r2SCAN meta-GGA run on monoclinic Au₄Pd₃Mn₂ (C2/m) finished: log moment slope with log volume = 0.24, hydrostatic bulk modulus = 151 GPa